Simulation summary

perovskite KTaO3, (110) film at -2% biaxial strain, space group Cmmm, pseudocubic axes a ≤ b, single domain at 0 K and fixed strain | r2SCAN+rVV10 with PBEsol's Born charges and ε∞ (remark: this method missed its lab check; functionals disagree on whether it's polar; the soft mode is very sensitive to the pseudopotentials) | cross-plane relative permittivity ε_r from the D–E chord between ±1 MV/cm 197 | P(1 MV/cm) − P(0) along the film normal 17.33 μC cm⁻² | energy density ∫E dP on charging to 1 MV/cm along the surface normal 5.67 J/cm³